P42/nmc ZrO2(001) on Pm-3m SrTiO3(100); r²SCAN+rVV10; ideal work of separation (W_sep) 1.41 J m⁻²; shortest interatomic distance across the interface 1.93 Å; interface dipole 0.771 eV
Fm-3m Al(100) on Pmc21 AlInN2(010) [wurtzite (10-10)]; r²SCAN+rVV10 (remark: this method failed a lab check: work of separation); ideal work of separation (W_sep) 2.36 J m⁻²
ZnSe(110) (F4̄3m) covered by BaMoO₃(110) (Pm3̄m); r²SCAN+rVV10 (remark: this method failed a lab check: work of separation); ideal work of separation (W_sep) 1.07 J m⁻²
interface between W(110) and ZnO(112̄0); r²SCAN+rVV10 (remark: this method failed a lab check: a work of adhesion's change between two substrates); separation work 2.48 J m⁻²; min(W_sep, 2γ_metal) 2.48 J m⁻²; wetting angle θ 112 °
SiGe(110) (F4̄3m) covered by BaF₂(111) (Fm3̄m); r²SCAN+rVV10; ideal work of separation (W_sep) 0.737 J m⁻²; shortest interatomic distance across the interface 1.69 Å; interface dipole -1.77 eV
Ga₂O₃(0001) (R3̄c) covered by LiZn(111) (Fd3̄m); r²SCAN+rVV10 (remark: this method failed a lab check: work of separation); ideal work of separation (W_sep) 2.09 J m⁻²
Al₂O₃(0001) (R3̄c) covered by CuS₂(100) (Pa3̄); r²SCAN+rVV10 (remark: this method failed a lab check: work of separation); ideal work of separation (W_sep) 0.593 J m⁻²
YAg(111) (Pm3̄m) covered by Au(111) (Fm3̄m); r²SCAN+rVV10; ideal work of separation (W_sep) 3.20 J m⁻²; shortest interatomic distance across the interface 2.82 Å; Φ(Au) − Φ(YAg) 2.59 eV